Computed values

Within optPBE-vdW, Na₃HgF₆ (R3, no. 146) (under an applied pressure of 8 GPa) (remark: doubtful: a missing or small moment may come from starting with too little spin, or none) is found to have a calculated band gap of 0.00 eV.

MgHgZnSe3 (Cm) was studied in PBEsol, where its hole mass (harmonic mean over directions) equals 0.211 m_e, its shear modulus (Hill average) equals 17.82 GPa, its Young's modulus (Hill average) equals 48.12 GPa, its Poisson's ratio (Hill average) equals 0.350 and its longitudinal speed of sound in a polycrystal equals 3.685 km/s.